Computed values

r2SCAN+D3(BJ) gives C4H8N2S2 in C2/c (at 2 GPa) an average electron effective mass of 1.20 m_0.
PBEsol gives Hf2RuPdP2 in I-42d an average electron effective mass of 0.43 m_0.
HSE06 gives NaHg2GaS4 in I-42m an average electron effective mass of 0.16 m_0.
HSE06 gives Sc3Cu3SeS5 in P31m an average electron effective mass of 0.82 m_0.
r²SCAN predicts that lead chlorobromide in Cmmm has an average electron effective mass of 0.34 m_0.
r²SCAN gives Os2Al3Ga in C2 an average electron effective mass of 0.55 m_0.
PBEsol gives Y2SnTe4 in P-1 (P-1 order) an average electron effective mass of 0.43 m_0.
r2SCAN+D3(BJ) gives antimony pentachloride in P63/mmc an average electron effective mass of 0.45 m_0.
PBEsol gives Ba4CuAuAs2 in P4/mmm (remark: doubtful: the gap is so narrow that the bands may be inverted) an average electron effective mass of 0.11 m_0.
r²SCAN gives SrCdYTaO6 in F-43m (remark: doubtful: two programs disagree under PBEsol) an average electron effective mass of 0.85 m_0.
TASK predicts that PbZnSSe in P63mc has an average electron effective mass of 1.35 m_0.
rev-vdW-DF2 gives MgCu2F12 in P-4m2 (at 0.5 GPa) (remark: doubtful: the gap is so narrow that the bands may be inverted) an average electron effective mass of 0.73 m_0.
AK13 gives Ga2AlB2As5 in Cm (-1% biaxial strain in the (010) plane) (remark: doubtful) an average electron effective mass of 0.41 m_0.
TASK predicts that MnTiBr6 in R-3 (remark: doubtful) has an average electron effective mass of 1.61 m_0.
optB88-vdW predicts that KF5 in I41/amd has an average electron effective mass of 0.39 m_0.
r2SCAN+rVV10 predicts that Cs3SO4H in P-43m has an average electron effective mass of 0.52 m_0.